SnSb2Te4, 2D slab by DFT-HSE06 => computed E_g (direct) 0.985 eV
ZrSi2O6 (C2), on the lattice of GeSi2O6 by DFT-PBEsol => computed E_g (direct) 5.242 eV
TaNbO5 (Pm) by HSE06@PBE => computed E_g (direct) 4.311 eV
SnSe (tin monoselenide), 2D slab, +1% biaxial strain in its plane by HSE03 (remark: doubtful: the k-points may have missed a band edge, or a crossing of bands) => computed E_g (direct) 1.165 eV
NaGaH4 (sodium gallium hydride) (P42/nmc, #137) by DFT-PBEsol => computed E_g (direct) 3.721 eV
ordered Si1.5Ge0.5C (Cc, #9) by mBJ => computed E_g (direct) 0.884 eV
Lu2ScInN4 (I-4m2), -1.5% biaxial strain in the (110) plane by DFT (LDA) => computed E_g (direct) 0.389 eV
LaBiSc2O6 (P-3m1, #164) by DFT-r2SCAN => computed E_g (direct) 2.615 eV